First-principles data

r²SCAN predicts that Cl substituting for O (site 3 of 4) in Ba2VO4 (space group P21/c) (1 in 16) has a net spin moment of the cell of 5 μB and a largest spin moment on one atom of 1.323 μB.

AM05 predicts that a film, in (100) orientation, of Al2InZn2 (approximately 10 Å thick, indexed in the ordered unit cell, with Tl on the outermost In sites) has a work function of 4.03 eV.

DFT-LDA predicts that a film, in (110) orientation, of Sn2Ca2AsP (roughly 12 angstroms thick) has a work function of 4.11 eV.

Experimentally, bulk YB4 (tetragonal, P4/mbm) has a band gap of 0 eV (a metal, no gap). HSE12s predicts that a (101)-oriented surface of YB4 (yttrium tetraboride) (space group No. 127) (d_slab = 3.5 Å) has a calculated band gap of 0.00 eV.

GGA-PBEsol predicts that neutral interstitial Na (Na_i) in glaserite-type Ru2NaRb3O8 (calculated in a cell of 28 atoms) has a net spin moment of the cell of 7 μB and a largest spin moment on one atom of 0.845 μB.

GAM predicts that ordered Hf0.25Zr0.75Se2 (space group No. 166) has a hole mass (harmonic mean over directions) of 0.270 m_e.

r²SCAN predicts that ZnLiRbTe2 (space group No. 119) has a calculated band gap of 2.04 eV.

r²SCAN gives Cr incorporated on the Mn sublattice (CrMn) (next to 4 Br and 2 S) in MnSbS2Br (space group No. 12) (25% Cr-doped) a lattice constant a of 12.72 Å, a lattice constant b of 3.819 Å, a lattice constant c of 9.780 Å, a mean distance from the doped site to its 6 nearest neighbours of 2.619 Å and a change in volume per atom of 0.847 %.

SevenNet-0 (machine-learned potential) gives Zn2CdMg2Se5 (space group No. 160) a volume of 26.2 Å³ per atom.

r2SCAN+D3(BJ)+SOC gives Mo incorporated on the Sb sublattice (MoSb) in PtSbSe (space group No. 156) (substitution level 1/9) a density of states within about 0.4 eV of the Fermi level of 0.374 states/eV per atom.

MVS predicts that a neutral Sb vacancy (VSb) (site 2 of 4) in GaIn4AsSb4 (space group No. 160) (calculated in a cell of 30 atoms) has a density of states within about 0.4 eV of the Fermi level of 0.125 states/eV per atom.

r²SCAN predicts that NiGe2 (nickel digermanide) (space group No. 225) has a lattice constant a of 5.677 Å, a density of 7.402 g/cm³, a mean distance to the nearest neighbour of 2.458 Å and a shortest distance between two atoms of 2.458 Å.